Computed values

Compound & Case & Method & Remark & Result \\
\hline
C on O's site near the interface of amorphous Al2O3 on amorphous InGa3Zn2O8 & 1.8 Å into the amorphous InGa3Zn2O8 from interface 1 & r2SCAN meta-GGA & one site in one model; one charge is only metastable; includes a wider rearrangement of the stack; an unsure charge correction; its depth differs with its charge; the same calculation in HSE06 missed its lab check & (+6/+4) charge transition level above the VBM of amorphous InGa$_3$Zn$_2$O$_8$ 3.12 eV \\
O-site C near the a-HfO$_2$/a-InGa$_3$Zn$_2$O$_8$ interface & 1.9 Å into the amorphous InGa3Zn2O8 from interface 1 & HSE06 hybrid DFT & one site in one model; one charge is only metastable; the glass itself may hold the carrier; includes a wider rearrangement of the stack; this method missed its lab check & (+4/+2) charge transition level above the VBM of amorphous InGa$_3$Zn$_2$O$_8$ 3.27 eV; (+2/-2) charge transition level above the VBM of amorphous InGa$_3$Zn$_2$O$_8$ 3.75 eV; (-1/-2) charge transition level above the VBM of amorphous InGa$_3$Zn$_2$O$_8$ 2.90 eV \\